Compound; Case; Theory; Remark; Result
reaction CO* → C* + O* on Si-terminated IrSi(011) (axes b < a < c); -; rev-vdW-DF2; this method missed its lab check; "activation barrier from the adsorbed reactant 2.46 eV; energy of the transition state relative to the gas-phase reactant 0.95 eV"
O-transfer step from adsorbed MoOI to the Mo(111) surface, MoOI* → MoI* + O*; -; r2SCAN+rVV10//rev-vdW-DF2; the same calculation in rev-vdW-DF2 missed its lab check; activation barrier from the adsorbed reactant 0.99 eV
surface reaction RhCl(PF3)2(ads) → RhCl(PF3)(ads) + PF3(ads) on NH-covered Rh(111) (3.8 NH per nm²); surface cell area 1.57 nm²; r2SCAN+rVV10//rev-vdW-DF2; "the same calculation in rev-vdW-DF2 missed its lab check on clean surfaces' barriers; it may split as it lands; the slab's lower magnetic state isn't used"; activation barrier from the adsorbed reactant 0.18 eV
the reaction BO* → B* + O* on Al/Sc-terminated Al3Sc(111); -; r2SCAN+rVV10//rev-vdW-DF2; "the same calculation in rev-vdW-DF2 missed its lab check; the saddle has no imaginary mode on a rigid slab; the surface itself rearranges"; activation barrier from the adsorbed reactant 0.55 eV
surface reaction CH2C_ads → CHC_ads + H_ads on NiSi(111), Ni/Si termination; -; RPBE//rev-vdW-DF2; -; activation barrier from the adsorbed reactant 1.65 eV
Ru(C2H5)(CO)(a) → Ru(CO)(a) + C2H5(a) on the ruthenium (0001) surface; -; r2SCAN+rVV10//rev-vdW-DF2; the same calculation in rev-vdW-DF2 missed its lab check; activation barrier from the adsorbed reactant 0.60 eV
Si2H6* → 2 SiH3* on the Si-terminated (112) surface of tetragonal WSi2; -; optB88-vdW//rev-vdW-DF2; the same calculation in rev-vdW-DF2 missed its lab check; "activation barrier from the adsorbed reactant 0.66 eV; energy of the transition state relative to the gas-phase reactant 0.19 eV"
elementary step CH3N* → CH2N* + H* on the Ru/Si-terminated (110) surface of RuSi in the CsCl structure type; -; r2SCAN+rVV10//rev-vdW-DF2; the same calculation in rev-vdW-DF2 missed its lab check; activation barrier from the adsorbed reactant 0.84 eV
decomposition of adsorbed Ta(HN(CH3)2)(NH) to adsorbed Ta(NH) and HN(CH3)2 on the nitrogen-terminated (10-11) surface of ε-TaN; -; rev-vdW-DF2; "this method missed its lab check; the barrier may be too low, as DFT didn't follow the whole path; the barrier may be far too high, as the path may not begin at the reactant's lowest pose"; activation barrier from the adsorbed reactant 1.12 eV
the reaction Ta(CH3)Cl2* → Ta(CH3)Cl* + Cl* on Al-terminated Al3Ta(110); -; optB88-vdW//rev-vdW-DF2; the same calculation in rev-vdW-DF2 missed its lab check; activation barrier from the adsorbed reactant 0.48 eV
surface reaction Al(CH3)3F_ads → Al(CH3)3_ads + F_ads on IrAl(110), Al/Ir termination; -; RPBE//rev-vdW-DF2; -; activation barrier from the adsorbed reactant 1.57 eV
HN(CH3)2(ads) → N(CH3)2(ads) + H(ads) on Si-terminated tetragonal MoSi2(112); -; optB88-vdW//rev-vdW-DF2; the same calculation in rev-vdW-DF2 missed its lab check; "activation barrier from the adsorbed reactant 0.99 eV; energy of the transition state relative to the gas-phase reactant -0.43 eV"
the reaction C2H4* → 2 CH2* on Al-terminated Al3Ti(110); -; optB88-vdW//rev-vdW-DF2; the same calculation in rev-vdW-DF2 missed its lab check; "activation barrier from the adsorbed reactant 1.25 eV; energy of the transition state relative to the gas-phase reactant 0.75 eV"
the reaction CH2CO* → CH2C* + O* on Co(0001); -; r2SCAN+rVV10//rev-vdW-DF2; the same calculation in rev-vdW-DF2 missed its lab check; "activation barrier from the adsorbed reactant 0.75 eV; energy of the transition state relative to the gas-phase reactant -0.71 eV"
MoOCl* decomposition to MoO* + Cl* over Mo/N-terminated β-Mo2N(001); -; rev-vdW-DF2; "this method missed its lab check; the saddle has no imaginary mode on a rigid slab"; activation barrier from the adsorbed reactant 1.07 eV
elementary step CH2NH2* → CHNH2* + H* on the Si-terminated (210) surface of TiSi (cell with b < c < a); -; optB88-vdW//rev-vdW-DF2; the same calculation in rev-vdW-DF2 missed its lab check; activation barrier from the adsorbed reactant 0.86 eV